First-principles data

r²SCAN predicts that the (110) surface of PbZrF6 [C2/m] has an E_surf of 0.39 J m⁻². r²SCAN predicts that the Mg1 Rb2 Sn1 Te4(110) surface [I-42m, #121] (remark: may be polar) has an E_surf of 0.59 J m⁻². r²SCAN predicts that the (11-21) surface of NbAu2 [P6/mmm] has an E_surf of 1.86 J m⁻². r²SCAN gives the Ge3 Ni5(011) surface [C2/c, #15] (spin-paired calculation) an E_surf of 1.64 J m⁻². r²SCAN gives the CsCl-type DyAl(210) surface an E_surf of 1.39 J m⁻². r²SCAN gives the Cu1 Mo3 Nb8 O32(001) surface [P1, #1] (remark: may be polar) an E_surf of 0.49 J m⁻². r2SCAN+rVV10 gives the Ag1 Na1 Te1(112) surface [Pnma, #62] an E_surf of 0.49 J m⁻². r²SCAN gives the Hf2 Os1 Tc1(311) surface [Fm-3m, #225] an E_surf of 2.83 J m⁻². r²SCAN predicts that the O3 Rb2 Zn2(111) surface [C2/m, #12] has an E_surf of 0.42 J m⁻². r²SCAN predicts that the Ca7 O2 Sb3(001) surface [I4/mmm, #139] has an E_surf of 0.49 J m⁻². r2SCAN+rVV10 gives the germanium diselenide(110) surface [Fdd2, #43] an E_surf of 0.35 J m⁻². DFT-LDA gives the C2 Sn1 Ti3(0001) surface [P6_3/mmc, #194] an E_surf of 2.03 J m⁻².